We ran DFT (r2SCAN) on RhPdAl2 in #51 and found that its bulk modulus B0 is 190 GPa.

When InAlF6 in Fm-3m is calculated with DFT (r2SCAN), the bulk modulus B0 is 114 GPa.

We ran DFT (r2SCAN) on AlVSiO6 in #122 and found that its bulk modulus B0 is 62 GPa.

When Sc2MgC in R-3m is calculated with DFT (r2SCAN), the bulk modulus B0 is 68 GPa.

When Zr6Zn23Si in Fm-3m is calculated with DFT (r2SCAN), the bulk modulus B0 is 114 GPa.

When TiW5Ge2 in #51 is calculated with DFT (r2SCAN), the bulk modulus B0 is 228 GPa.

We ran r2SCAN+rVV10 on Pb2InTe2I in #63 and found that its bulk modulus B0 is 24 GPa.

We ran DFT (r2SCAN) on Li2Ta7Se12 in #162 and found that its bulk modulus B0 is 73 GPa.